First-principles data

A surface Hf atom (bonded to 6 O, and to Cl of the adsorbate; 1.4 Å below the adsorbate-free surface's top heavy atom) beside reacted MoOCl4 (split into Cl3MoO (on O) and Cl (on Hf)) on a-HfO2 (6.7 OH/nm²) (adsorbed at a surface density of 0.84 × 10¹⁴ per cm²) was studied in r2SCAN+rVV10 (remark: one small patch, and a learned potential made the glass; other products may be lower), where its shortest Hf-O bond distance equals 2.01 angstrom, its longest Hf–O bond length equals 2.29 angstrom and its surface–adsorbate Hf–Cl bond length equals 2.55 angstrom.

Re replacing Ru at the coherent twin interface with (111) twin plane in cubic ruthenium metal (Fm-3m, #225) was studied in r²SCAN (remark: this method missed its lab check), where its change in fault energy per 1% of sites, estimated for a dilute random solid solution equals -5.6 mJ/m².

Within HSE06 on r2SCAN geometries, an O atom (bonded to 2 In and 1 Ga; 3.94 Å from the defect) at interstitial H (charge -1; as H on metal; nearest metals Zn at 1.8 Å, Zn at 2.0 Å, Ga at 2.0 Å, Ga at 2.8 Å and Zn at 3.1 Å) in InGaZnO4 quenched into the amorphous state at 3 K ps⁻¹ (remark: such values missed their lab check; a learned potential made the glass; usually not the lowest form at this charge) is found to have a ¹⁷O C_Q of 5.08 MHz.

The reaction HfCl4 → HfCl3* + Cl* on clean (110) surface of copper (1.08 nm² supercell, gas pressure 10 Pa) was studied in transition-state theory on r2SCAN+rVV10 (remark: this method missed its lab check on sticking probabilities; the saddle may be that of another motion), where its Arrhenius activation energy of the reaction from the adsorbed state at 250 °C equals 0.64 eV, its log10(ν / s⁻¹) of the reaction out of the adsorbed state at 250 °C equals 13.2, its log10 of the rate constant from the adsorbed state in s⁻¹ at 250 °C equals 7.0, its base-10 logarithm of the reverse rate coefficient in s⁻¹ at 250 °C equals 10.9 and its log10(forward TOF / s⁻¹) at 250 °C, without the back reaction equals 4.1.

the reaction NH3* → NH2* + H* on Mo(110) precovered with 1.1 C6H6 per nm² (1.75 nm² cell) was studied in optB88-vdW//rev-vdW-DF2 (remark: the same calculation in rev-vdW-DF2 missed its lab check on clean surfaces' barriers), where its activation energy (Ea) relative to the adsorbed reactant state equals 0.83 eV and its reverse activation barrier from the separately adsorbed products equals 1.69 eV.

The etch step (*O)3Si(OH) + HCl(g) → (*O)3SiCl + H2O(g) (HCl replacing OH) on a-SiO2 (1.4 free OH nm⁻²) (reaction site: Si, initial bonds to O: 1.62, 1.63, 1.65 and 1.66 Å, bond broken: 1.62 Å, cell area: 1.45 nm²) was studied in transition-state theory on r2SCAN+rVV10 (remark: this method missed its lab check on barriers; one patch of a glass that a learned potential made; one site of one small amorphous model; the surface is metastable, as it has a lower form), where its log10 reaction rate (s⁻¹ per free site, from gas, 1 Torr, 25 °C) equals -10.3, its log10 reaction rate (s⁻¹ per free site, from gas, 1 Torr, 250 °C) equals -4.9, its log10 reaction rate (s⁻¹ per free site, from gas, 1 Torr, 600 °C) equals -1.9, its log10(k/s⁻¹) for barrier crossing from the adsorbed state at 25 °C equals -6.8, its log10(k/s⁻¹) for barrier crossing from the adsorbed state at 250 °C equals 1.1 and its log10(k/s⁻¹) for barrier crossing from the adsorbed state at 600 °C equals 5.2.

Ti on Si's site in diamond cubic Si (Fd-3m) (neutral) was studied in PBEsol (partly with r2SCAN force constants) + T-matrix and Boltzmann transport (remark: the same calculation in r2SCAN missed its lab check; from a small supercell, whose images affect the defect strongly), where its lattice thermal conductivity (LTC) with 1 × 10^17 defects/cm^3 at T = 300 K equals 131 W/(m K), its phonon thermal conductivity at 300 K and a defect density of 1 × 10¹⁸ cm⁻³ equals 125 W/(m K), its phonon contribution to the thermal conductivity at 300 K with 1 × 10¹⁹ defects per cm³ equals 102 W/(m K) and its lattice contribution to the thermal conductivity at 300 K with 1 × 10²⁰ defects per cm³ equals 56.8 W/(m K).

A Ta-on-Si substitution in β-silicon nitride (P63/m, #176) (net magnetization 1 μB (q = -2), 0 μB (q = -3)) was studied in HSE06, where its (2−/3−) CTL above the VBM equals 5.39 eV and its (2−/3−) CTL below the CBM equals 0.37 eV.

Within RPBE, the Ti adatom on Al-terminated L10 TiAl(111) (ideal cut, lowest-energy termination) (remark: the same calculation in r2SCAN missed its lab check on pure metals' adatoms; may include the magnetism of the slab's underside; uses lower magnetic states in which it wasn't relaxed; this ideal face wouldn't be stable in equilibrium) is found to have a migration barrier along [1-10] of 0.91 eV and an Em⊥, migration barrier perpendicular to the [1-10] direction of 0.91 eV.

Within HISS, a Si dangling bond (backed by two O and one Ge) with added Cl near the interface of SiO2 on Ge(001) (z = 1.1 Å into amorphous SiO2, with z = 0 at interface 2) (remark: one site in one model; shallow levels aren't counted; a lower structure may be missing) is found to have a single stable charge state over the full range of EF in the Ge gap of 0.00 e.